compound; space group; case; theory; remark; result
R-3m Bi4Te3(10-11)/Fm-3m AgBr(100) stack; -; -; r2SCAN+rVV10; -; "work of separation 0.393 J m⁻²; shortest distance across the interface 2.74 Å; interface dipole potential step ΔV -0.709 eV"
Pm-3m YMg(110) on top of Fm-3m SrO(100); -; -; r2SCAN+rVV10 with HSE06 band edges; this method failed a lab check: a barrier's change between two metals on one substrate; "n-type Schottky barrier 0.0921 eV; p-type Schottky barrier 4.68 eV"
F-43m ZnSe(110) on Amm2 BaTiO3(010); -; -; r2SCAN+rVV10; -; "work of separation 1.04 J m⁻²; shortest distance across the interface 2.01 Å; interface dipole potential step ΔV 1.83 eV"
I4/mcm Ta5Si3(211)/R-3m MgB9N(10-11) stack; -; -; r2SCAN+rVV10; this method failed a lab check: work of separation; work of separation 3.93 J m⁻²
TiCrC2; R-3m; (10-14) surface; r2SCAN; -; work function φ 4.28 eV
Fm-3m VN(100) on Pm-3m YPd3(100); -; -; r2SCAN+rVV10; -; "work of separation 2.45 J m⁻²; shortest distance across the interface 2.12 Å; ΔΦ (VN relative to YPd3) -0.976 eV"
TiAl–ZnSe(001) interface; -; -; r2SCAN with HSE06 band edges; "this method failed a lab check: a barrier's change between two contacts on one III–V crystal; this method failed a lab check: a barrier's change between two nitrides or other such compounds on Si or Ge"; "n-type Schottky barrier 1.09 eV; p-type Schottky barrier 1.20 eV"
I-42d CuGaS2(101)/C2/m In2Ge2O7(010) stack; -; -; r2SCAN+rVV10; -; "work of separation 0.837 J m⁻²; shortest distance across the interface 1.94 Å; interface dipole potential step ΔV 0.0365 eV"
P63/mmc Pt2Si3(0001)/Ia-3 Lu2O3(110) stack; -; -; r2SCAN+rVV10; -; "shortest distance across the interface 1.69 Å; interface dipole potential step ΔV 2.48 eV"
I4/mmm Rb2HgO2(101)/P63/mmc MoTe2(0001) heterojunction; -; -; r2SCAN+rVV10 with HSE06 band edges; -; "valence band offset of Rb2HgO2 with respect to MoTe2 0.180 eV; conduction band offset of Rb2HgO2 with respect to MoTe2 2.36 eV"
polar orthorhombic hafnia-structured ZrO2(210)–Rh(111) interface; -; -; r2SCAN+rVV10 with HSE06 band edges; -; n-type Schottky barrier 2.53 eV
SrAs2P; C2/m; -; HSE06; -; computed band gap 0.14 eV
Pm-3m SrTiO3(100)/P4/nmm SrTiN2(001) heterojunction; -; -; r2SCAN+rVV10 with HSE06 band edges; -; "valence band offset of SrTiO3 with respect to SrTiN2 -1.24 eV; conduction band offset of SrTiO3 with respect to SrTiN2 0.182 eV"
Er on SiGe(001); -; -; r2SCAN with HSE06 band edges; 4f levels left out; "n-type Schottky barrier 0.249 eV; p-type Schottky barrier 0.786 eV"
Pm-3m FeCo(110)/P63/mmc AgCoO2(10-10) stack; -; -; r2SCAN+rVV10; -; "shortest distance across the interface 1.86 Å; interface dipole potential step ΔV -0.195 eV"
Pm-3m Na3OCl(110)/F-43m GaAs(110) heterojunction; -; -; r2SCAN+rVV10 with HSE06 band edges; -; "valence band offset of Na3OCl with respect to GaAs -1.03 eV; conduction band offset of Na3OCl with respect to GaAs 1.33 eV"
1L-BN/1L-PtSe2; -; -; r2SCAN+rVV10 with HSE06 band edges; -; conduction band offset of BN with respect to PtSe2 3.02 eV
interface between AlHf and amorphous HfO2; -; -; r2SCAN with HSE06 band edges; "a learned potential made the glass; doubtful"; p-type Schottky barrier 4.31 eV
1L-HfSe2 on a VS2 electrode; -; -; r2SCAN+rVV10 with HSE06 band edges; this method failed a lab check: a barrier's change between two contacts, against spectra; "n-type Schottky barrier 0.767 eV; p-type Schottky barrier 0.369 eV"
P-6m2 MoC(10-10) on Fm-3m Al(100), fit 3; -; -; r2SCAN+rVV10; -; "work of separation 3.38 J m⁻²; shortest distance across the interface 1.93 Å; ΔΦ (MoC relative to Al) 1.15 eV"
P6/mmm VB2(10-12)/Fm-3m MgO(100) stack; -; -; r2SCAN+rVV10; this method failed a lab check: work of separation; work of separation 2.04 J m⁻²
P63/mmc MoS2(0001) on P4/nmm LaCuOS(001); -; -; r2SCAN+rVV10 with HSE06 band edges; -; "valence band offset of MoS2 with respect to LaCuOS -0.561 eV; conduction band offset of MoS2 with respect to LaCuOS -1.97 eV"
Pnma La2TiO5(001)/P-4m2 Ga2AsP(100) [zincblende (110)] heterojunction; -; -; r2SCAN+rVV10 with HSE06 band edges; -; "valence band offset of La2TiO5 with respect to Ga2AsP -2.96 eV; conduction band offset of La2TiO5 with respect to Ga2AsP 0.370 eV"
Cmcm InI(111)/I-42d AgInS2(110) heterojunction; -; -; r2SCAN+rVV10 with HSE06 band edges; -; "valence band offset of InI with respect to AgInS2 0.821 eV; conduction band offset of InI with respect to AgInS2 0.784 eV"
Pm-3m BaSnO3(100)/I41/amd ZrSiO4(110) stack; -; -; r2SCAN+rVV10; -; "work of separation 1.32 J m⁻²; shortest distance across the interface 2.00 Å; interface dipole potential step ΔV -1.71 eV"
C2/m As2Te3(001)/Cmcm DyCl3(001) stack; -; -; r2SCAN+rVV10; -; "work of separation 0.177 J m⁻²; shortest distance across the interface 3.34 Å; interface dipole potential step ΔV 0.0584 eV"
CaNiN; P42/mmc; -; r2SCAN; -; "density 4.28 g/cm³; cohesive energy 4.60 eV per atom"
Fm-3m Al(100) on top of R-3m CuCrO2(1-102); -; -; r2SCAN+rVV10 with HSE06 band edges; this method failed a lab check: a barrier's change between two metals on one substrate; "n-type Schottky barrier 1.75 eV; p-type Schottky barrier 1.51 eV"
Ca3LaAu2; Pmc21; -; r2SCAN; -; "shear modulus 13 GPa; tensile modulus 34 GPa"
P21/m V2O5(001)/P-3m1 Li2CeN2(0001) stack; -; -; r2SCAN+rVV10; -; "work of separation 1.27 J m⁻²; shortest distance across the interface 2.01 Å; interface dipole potential step ΔV 4.57 eV"
1L-HfS3/1L-HfNCl; -; -; r2SCAN+rVV10; -; "interlayer binding energy per unit area 14.8 meV Å⁻²; separation between the two sheets 3.36 Å; potential step due to the interface dipole 0.0416 eV"
In0.25Al0.75P/Al0.625Ga0.375As0.75P0.25 (substrate: GaAs(001)); -; -; HSE06 + spin-orbit coupling; -; "conduction band offset of Al0.625Ga0.375As0.75P0.25 with respect to In0.25Al0.75P 0.278 eV; valence band offset of In0.25Al0.75P with respect to Al0.625Ga0.375As0.75P0.25 -0.414 eV; computed band gap of In0.25Al0.75P 2.05 eV; computed band gap of Al0.625Ga0.375As0.75P0.25 1.91 eV"